Computed values

formula; case; theory; remark; result
α-quartz SiO2(0001) with 9.7 geminal silanols per nm², after adding 2.8 HF per nm²; one impact of a neutral 25 eV Ar atom, incident along the normal, on a line that passes 1.49 Å from H 2.4 Å above the top and 1.65 Å from O 1.6 Å above the top, slab at 0 K, depths below the host's highest atom, negative above it; r2SCAN molecular dynamics; "the total energy wasn't well conserved; one trajectory, not a mean"; "net potential-energy increase ΔEp after 1.2 fs -0.03 eV; net potential-energy increase ΔEp after 7.1 fs -0.01 eV; net potential-energy increase ΔEp after 13 fs 0.31 eV; net potential-energy increase ΔEp after 18.9 fs 1.53 eV; net potential-energy increase ΔEp after 25 fs 2.92 eV; net potential-energy increase ΔEp after 31.5 fs 4.20 eV"
distorted cubic TaN(100) without adsorbates; "Cl atom (bonded to Ta of the surface; one of 2 alike) of reacted SOCl2 (split into OS (on Ta) and 2 × Cl (on Ta)), at a coverage of 0.65/nm²"; PBEsol ΔSCF on r2SCAN+rVV10 geometries; "not checked against measurements; the thin slab distorts; the surface is metastable, as it has a lower form; the slab is probably too thin, so it may be 0.4 eV off; other products may be lower"; ΔBE(Cl 2p3/2) vs. Cl bonded to S in SOCl2(g) (adsorbate-free surface work function Φ added) -4.66 eV
the product complex of the gas-phase abstraction Nb(CH3O)5 + OH → Nb(CH3O)4(HCHO) + H2O; doublet; PBE0-D3(BJ)//ωB97X-D3(BJ); not checked against measurements; ΔH_298 with respect to the isolated reactants -147.3 kJ mol⁻¹
Rh(1,5-cyclooctadiene)* + O* → Rh(cyclo[CCH2CH2CHCHCH2CH2CH])* + OH* on the Rh(100) surface; cod: 1,5-cyclooctadiene; harmonic transition-state theory on rev-vdW-DF2; this method missed its lab check on barriers; "lg(kf/s⁻¹) at 200 °C, site-normalised, unit coverages 5.9; lg(kf/s⁻¹) at 300 °C, site-normalised, unit coverages 7.0; lg(kf/s⁻¹) at 400 °C, site-normalised, unit coverages 7.7; log10 of the reverse rate coefficient in s⁻¹ per surface site at 300 °C, for unit coverages of the reacting species 5.5"
oxygen vacancy with incorporated hydrogen near the interface between amorphous HfO2 and the amorphous SiO2 beneath it; 5.5 Å deep in a-SiO2, measured from interface 1; HSE06; "one site in one model; the passivant doesn't stay bonded at the defect"; "M_tot (spin) for charge state +3 0.00 μ_B; nearest-neighbour distance of the H atom (H–O), q = +3 1.017 Å; intrinsic atomic orbital (IAO) partial charge of H in charge state +3 0.41 e"
δ-phase ZnCl2(100); reaction Zn* + 2 Cl* + HI(g) → Zn vacancy + ZnClI(g) + HCl(g) at a top Zn atom (originally bonded to 4 Cl), surface area of 1.82 nm² per cell; HSE06-D3(BJ)//r2SCAN+rVV10; r2SCAN+rVV10 missed its lab check on which materials etch; overall reaction energy per removed atom 2.32 eV
gas-phase insertion reaction of SiHCl with InF3 giving In(SiHClF)F2; -; PW6B95-D3(BJ)//ωB97X-D3(BJ); -; reaction enthalpy ΔHr (298 K) -328.3 kJ mol⁻¹
a single Au adatom on Cu(110) under 1.5% of biaxial compression; -; r2SCAN+rVV10; this method missed its lab check on metal adatoms; adatom binding energy relative to the free atom (negative = bound) -3.981 eV